When trigonal Zn$_{3}$SeTe$_{2}$ (P3m1) is calculated with Stillinger-Weber (force field), the G$_{VRH}$ is 28.32 GPa, the Young's modulus (Voigt–Reuss–Hill average) is 74.81 GPa, the elastic constant C$_{11}$ is 113.7 GPa, the elastic constant C$_{12}$ is 55.34 GPa, the elastic constant C$_{13}$ is 45.36 GPa and the elastic constant C$_{33}$ is 107.5 GPa.